Computed values

Formula; Space group; Case; Method; Energy relative to the unstrained structure [meV per atom]; Uniaxial normal stress (compression negative) [GPa]
orthorhombic iron(III) tantalate (FeTaO₄); F222; ε = +1.6% along [100], all other strain components zero; PET-OMat-S (machine-learned potential); 3.323; 5.192